First-principles data

TiPt2S2Se4 (space group P-3m1) (+2% biaxial strain in the (0001) plane, other dimensions held) was studied in rev-vdW-DF2, where its calculated band gap equals 0.0 eV.

tetragonal ScCr$_{4}$C$_{4}$ (space group I4/m, No. 87) (at 4 GPa) was studied in MS2, where its calculated band gap equals 0.0 eV.

cubic Nb$_{6}$WSi (space group Pm$\bar{3}$, No. 200) was studied in r²SCAN+rVV10, where its calculated band gap equals 0.0 eV.

Within HSE06, rhombohedral Pb$_{3}$CdSe$_{2}$Te$_{2}$ (space group R$\bar{3}$m, No. 166) is found to have a calculated band gap of 1.0 eV.

rhombohedral CaCdC$_{2}$O$_{6}$ (space group R$\bar{3}$, No. 148) (lattice parameters set to CaMgC$_{2}$O$_{6}$ values) was studied in HSE06, where its calculated band gap equals 6.1 eV.

Within HSE06, rhombohedral PdZnO$_{2}$ (space group R$\bar{3}$m, No. 166) (+5.4% shear, axes [1$\bar{1}$00] and [0001]) is found to have a calculated band gap of 0.0 eV.

cubic Ca$_{2}$ScTaO$_{6}$ (space group Fm$\bar{3}$m, No. 225) was studied in GW (G₀W₀@r²SCAN), where its calculated band gap equals 5.2 eV.

A 2D slab of Sn$_{2}$SeTe was studied in GW (G₀W₀@PBE), where its calculated band gap equals 0.6 eV.

Within rVV10, monoclinic C$_{28}$H$_{16}$N$_{2}$ (space group C2/c, No. 15) (at 4.5 GPa) is found to have a calculated band gap of 1.3 eV.

Within LDA, orthorhombic InB$_{3}$N$_{2}$As$_{2}$ (space group Pmm2, No. 25) is found to have a calculated band gap of 0.3 eV.

Within LDA, rhombohedral NiRhF$_{6}$ (space group R$\bar{3}$, No. 148) (lattice parameters set to GeRhF$_{6}$ values) is found to have a calculated band gap of 0.0 eV.

Within MN12-SX, orthorhombic KTlAu$_{2}$I$_{4}$ (space group I222, No. 23) is found to have a calculated band gap of 3.4 eV.

Within HSE06, Nb2Br7Cl (space group Cm) is found to have a calculated band gap of 1.8 eV.

Within HSE06, rhombohedral Pd$_{6}$Cu (space group R$\bar{3}$, No. 148) is found to have a calculated band gap of 0.0 eV.

monoclinic La$_{2}$TaNbO$_{8}$ (space group C2, No. 5) (-1.6% biaxial strain parallel to (100)) was studied in PBE0, where its calculated band gap equals 6.1 eV.

Within MS-PBEl, orthorhombic SnPb$_{2}$TeO$_{4}$Br$_{2}$ (space group Amm2, No. 38) (+1.2% biaxial strain parallel to (100)) is found to have a calculated band gap of 1.6 eV.

cubic nickel orthosilicate (space group Fd$\bar{3}$m, No. 227) was studied in LDA, where its calculated band gap equals 0.4 eV.

hexagonal barium nickelate (space group P6$_{3}$mc, No. 186) ((10$\bar{1}$0) biaxial strain, ε$_{∥}$ = +2%, ε$_{⊥}$ = 0) was studied in HSE06, where its calculated band gap equals 3.1 eV.

tetragonal Mg$_{2}$Pt$_{9}$Pd (space group P4/mmm, No. 123) was studied in rev-vdW-DF2, where its calculated band gap equals 0.0 eV.

Within DD-r²SCANH, triclinic C$_{4}$H$_{10}$Se (space group P1, No. 1) (lattice parameters set to C$_{4}$H$_{10}$S values) is found to have a calculated band gap of 6.1 eV.

C6H12N2O8 (space group P-1) (at 4 GPa) was studied in vdW-DF-cx, where its calculated band gap equals 3.9 eV.

Within HISS, orthorhombic BaSr$_{2}$Li$_{4}$ (space group Immm, No. 71) (remark: doubtful: it relaxed to a cell whose proportions differ from the given one's by over 8%) is found to have a calculated band gap of 0.0 eV.

rhombohedral Zr$_{2}$AuGa$_{3}$ (space group R$\bar{3}$m, No. 166) was studied in MN12-SX, where its calculated band gap equals 0.0 eV.

Sr3MnN3 (space group P63/m) (-1% biaxial strain in the (0001) plane) was studied in r2SCAN, where its calculated band gap equals 0.0 eV.